First-principles data

## In-Ga-O in the amorphous phase (In:Ga at. ratio 2:1), In atom (bonded to 5 O at 2.06 to 2.19 Å), non-defective cell, melt-quench realization 4
r²SCAN results
remark: such values missed their lab check, which had only other elements; a learned potential made the glass
quadrupole coupling C_Q of ¹¹⁵In: -156 MHz
field-gradient asymmetry η: 0.36

## amorphous In-Zn oxide (In:Zn = 5:1), In atom (bonded to 5 O at 2.00 to 2.21 Å), defect-free, quenched sample 6
r²SCAN results
remark: such values missed their lab check, which had only other elements; a learned potential made the glass
quadrupole coupling C_Q of ¹¹⁵In: 327 MHz
field-gradient asymmetry η: 0.88

## amorphous In-Zn oxide (In:Zn = 2:1), In atom (bonded to 6 O at 2.09 to 2.42 Å), defect-free, quenched sample 3
r²SCAN results
remark: such values missed their lab check, which had only other elements; a learned potential made the glass
quadrupole coupling C_Q of ¹¹⁵In: -204 MHz
field-gradient asymmetry η: 0.75